First-principles data

Crystal, Symmetry, Case, Method, Remark, Result
AlC2Mo4Sn, "P-6m2, No. 187", -, r2SCAN, -, DOS within ~0.2 eV of E_F 0.666 states/eV per atom
ordered CoPSe0.25S0.75, "R3, No. 146", +1.2% isotropic strain within the (10-10) plane, GW (G₀W₀@r2SCAN), -, computed energy gap 1.7 eV
ordered In0.25Al0.75Sb0.5P0.5, "P3m1, No. 156", uniaxially strained by +1.5% along [1-100], HSE06, -, softest optical mode frequency at q = 0 (negative if unstable) 42.85 cm^-1
Cd2Ni2PdZn, "I4mm, No. 107", -, rev-vdW-DF2, -, DOS within ~0.4 eV of E_F 0.413 states/eV per atom
AlAs3GaIn, "Pmm2, No. 25", -, PET-OMat-S (machine-learned potential), -, softest optical mode frequency at q = 0 (negative if unstable) 44.99 cm^-1; directionally averaged lattice thermal conductivity κ_L at 300 K 14.76 W m-1 K-1; isotropic average of the lattice thermal conductivity tensor at 300 K in the absence of isotopic disorder 14.83 W m-1 K-1
Cu2InSb2, P-3m1, on the lattice of Zn2InSb2, PBEsol, -, ρλ along the c-axis 15.21 10⁻¹⁶ Ω m²
NbNi4V, "Cmmm, No. 65", -, SG4, doubtful: the cell and its end members may not have kept one structure, mixing enthalpy with respect to I4/mmm NbNi2 and I4/mmm VNi2 17.46 meV per atom
AsNa2Rb, "Fm-3m, No. 225", -, r2SCANh, -, computed E_g^dir 1.578 eV
CdI2-type VI2, P-3m1, -3% uniaxial strain along [1-100], HSE06+D3, -, net spin moment 1.0 μB per atom
In5Zn, C2/m, -, PBEsol, -, "ρ 7.426 g/cc; mean nearest-neighbour distance 3.176 angstrom; lattice constant a 5.591 angstrom; unit-cell parameter b 9.648 angstrom; cell parameter along the c axis 5.636 angstrom; ∠(a, c) of the conventional cell 109.8 °"
Al2GaZr, "I4/mmm, No. 139", at a pressure of 5 GPa, rVV10, -, DOS within ~0.2 eV of E_F 0.309 states/eV per atom; average band velocity magnitude at E_F 6.672 10⁵ m/s
Cd3S3SnTe, "R3m, No. 160", fixed Cd3ZnS3Te cell, r2SCAN, -, softest optical mode frequency at q = 0 (negative if unstable) 40.43 cm^-1